| crystal | symmetry | case | theory | remark | result |
|---|---|---|---|---|---|
| BaPtGaAl2 | I4mm | - | r2SCAN | - | zz component of the Pt electric-field-gradient tensor in its principal axis system -4.72 ×10²¹ V/m²; electric field gradient asymmetry η at the platinum nucleus 0.00 |
| P3121 IrGe4(0001) on Fd-3m ZnRh2O4(111) | - | - | r2SCAN+rVV10 | - | interface dipole (ID) 0.46 eV |
| AuAgScY | P4mm | - | r2SCAN | - | zz component of the Au electric-field-gradient tensor in its principal axis system -10.4 ×10²¹ V/m²; electric field gradient asymmetry η at the gold nucleus 0.00; Au quadrupolar coupling magnitude 137 MHz; highest nuclear quadrupole resonance frequency of gold 68.6 MHz |
| EuSrH2Br2 | P4mm | - | r2SCAN+U | - | paramagnetic Curie–Weiss temperature -7.7 K |
| Cr2GaN | P63/mmc | - | r2SCAN + spin-orbit coupling | - | orbital magnetic moment of chromium with spins along c -0.017 μB; orbital contribution to the Cr magnetic moment with spins oriented along the a axis -0.015 μB |
| Fr2CuF8 | I4/mmm | - | r2SCAN | - | magnetic moment per atom 0.0 Bohr magnetons per atom |
| AuRhZr | P63/mmc | 197Au Mössbauer spectroscopy | r2SCAN | - | Mössbauer quadrupole splitting of gold -0.68 mm/s; zz component of the Au electric-field-gradient tensor in its principal axis system -6.38 ×10²¹ V/m²; electric field gradient asymmetry η at the gold nucleus 0.00 |
| K2TiO3 | Cmcm | interstitial K, in the growth that favours it most | r2SCAN with HSE06 band edges | further charges may be stable | energy of defect formation with the Fermi level at the gap centre 0.84 eV |